First-principles data

| Compound | Space group | Functional | Energy of the lowest competing structure found relative to the crystal (both relaxed with a machine-learned potential only) [meV atom⁻¹] |
|---|---|---|---|
| Eu2O(O2)2 | P-3m1 | the learned potential PET-OMATPES | -322 |
| Li3GaH6 | R-3 | the learned potential PET-MAD | -35 |
| Cs2Te (cesium telluride) | Fm-3m | the learned potential PET-MAD | 13 |
| Pb2HgCrO6 (lead mercury chromium oxide) | Cmc21 | the learned potential PET-OMATPES | -47 |
| GdRh2S (gadolinium rhodium sulfide) | Cmcm | the learned potential PET-OMATPES | -68 |
| Li-Rh-Al compound LiRh2Al | Fm-3m | the learned potential PET-MAD | 27 |